With transition-state theory on rev-vdW-DF2//r²SCAN+rVV10, we obtain for the reaction MoF6 → MoF5* + F* at a full inhibitor layer of aniline (bound by aniline → C6H6N* + ½ H2; 2.0 per nm²), less one molecule per cell, on clean W(110) (1.48 nm² periodic slab, gas held at 10 Pa) (remark: not checked against measurements; from a constrained structure, not a true saddle; other bonds change too; with estimated vibrations) a log10 of the net turnover frequency in s⁻¹ at 250 °C, neglecting competing reactions of 4.2, a log10 of the net turnover frequency in s⁻¹ at 400 °C, neglecting competing reactions of 4.1 and a log10 of the net turnover frequency in s⁻¹ at 550 °C, neglecting competing reactions of 4.1. With transition-state theory on optB88-vdW//r²SCAN+rVV10, we obtain for the reaction Mo(C6H6)2 → Mo(C6H6)* + C6H6 at a full inhibitor layer of acetic acid (bound by AcOH + OH* → C2H3O2* + H2O; 5.4 per nm²) on OH-terminated amorphous Al2O3 (7.2 OH nm⁻²) (1.11 nm² periodic slab, gas held at 10 Pa) (remark: not checked against measurements; a structure isn't fully relaxed; from a constrained structure, not a true saddle; one patch of a glass that a learned potential made; the reference layer relaxed to a lower form; the separated products may be too high; the slab has a lower form; the true top may be higher; with estimated vibrations) a log10 of the net turnover frequency in s⁻¹ at 150 °C, neglecting competing reactions of -35.6, a log10 of the net turnover frequency in s⁻¹ at 250 °C, neglecting competing reactions of -28.6 and a log10 of the net turnover frequency in s⁻¹ at 350 °C, neglecting competing reactions of -23.8. With transition-state theory on HSE06-D3(BJ)//r²SCAN+rVV10, we obtain for the reaction [CH3O3S]* + MoO2Cl2 → Cl* + [CH3O3S]MoO2Cl at a full inhibitor layer of methanesulfonic acid (bound by MeSO3H + OH* → CH3SO3* + H2O; 3.4 per nm²) on amorphous SiO2 with 4.1 OH per nm² (1.45 nm² cell, gas at 10 Pa) (remark: not checked against measurements; an unconfirmed saddle; one patch of a glass that a learned potential made; the slab has a lower form; with estimated vibrations) a log10 of the net turnover frequency in s⁻¹ at 250 °C, neglecting competing reactions of -10.5, a log10 of the net turnover frequency in s⁻¹ at 400 °C, neglecting competing reactions of -8.2 and a log10 of the net turnover frequency in s⁻¹ at 550 °C, neglecting competing reactions of -6.7. Calculations on the reaction N-H* + MoO2Cl2 → N-MoO2Cl* + HCl at a full inhibitor layer of butanoic acid (bound by nPrCOOH + NH2* → C4H7O2* + NH3; 4.3 per nm²), less one molecule per cell, on amorphous Si3N4 with 4.3 NH2 and 4.3 NH per nm² (1.16 nm² cell, gas at 10 Pa) with transition-state theory on optB88-vdW//r²SCAN+rVV10 (remark: not checked against measurements; its edge-sharing tetrahedra may be unusually reactive; one patch of a glass that a learned potential made; the slab has a lower form; with estimated vibrations) yield a log10 of the net turnover frequency in s⁻¹ at 250 °C, neglecting competing reactions of -5.4, a log10 of the net turnover frequency in s⁻¹ at 400 °C, neglecting competing reactions of -4.4 and a log10 of the net turnover frequency in s⁻¹ at 550 °C, neglecting competing reactions of -3.7. Calculations on the reaction [C6H17N2Si]* + MoO2Cl2 → Cl* + [C6H17N2Si]MoO2Cl* at a full inhibitor layer of bis(dimethylamino)dimethylsilane (bound by SiMe2(NMe2)2 → SiC6H17N2* + ½ H2; 1.9 per nm²) on bare Ru(0001) (1.57 nm² cell, gas at 10 Pa) with transition-state theory on rev-vdW-DF2//r²SCAN+rVV10 (remark: not checked against measurements; from a constrained structure, not a true saddle; the adsorbed precursor is ionized, so this holds only at about one per cell; the product can fall back, so it assumes a further step that takes 1 s; with estimated vibrations) yield a log10 of the net turnover frequency in s⁻¹ at 250 °C, neglecting competing reactions of -7.4, a log10 of the net turnover frequency in s⁻¹ at 400 °C, neglecting competing reactions of -8.8 and a log10 of the net turnover frequency in s⁻¹ at 550 °C, neglecting competing reactions of -9.6. With transition-state theory on HSE06-D3(BJ)//r²SCAN+rVV10, we obtain for the reaction O-[C3H9Si]* + Hf(MeCp)2Me(OMe) → O-Hf(MeCp)2(OMe)* + [C3H9Si]Me (Hf(MeCp)2Me(OMe) = methoxo(methyl)bis(methylcyclopentadienyl)hafnium) at a full inhibitor layer of (dimethylamino)trimethylsilane (bound by SiMe3(NMe2) + H* → SiC3H9* + C2H7N; 2.5 per nm²) on OH-terminated amorphous HfO2 (6.7 OH nm⁻²) (1.19 nm² periodic slab, gas held at 10 Pa) (remark: not checked against measurements; a higher saddle may lie on the way; a spectator ligand has slipped on or left its metal; an unconfirmed saddle; one patch of a glass that a learned potential made; with estimated vibrations) a log10 of the net turnover frequency in s⁻¹ at 150 °C, neglecting competing reactions of -38.3, a log10 of the net turnover frequency in s⁻¹ at 250 °C, neglecting competing reactions of -31.8 and a log10 of the net turnover frequency in s⁻¹ at 350 °C, neglecting competing reactions of -27.3.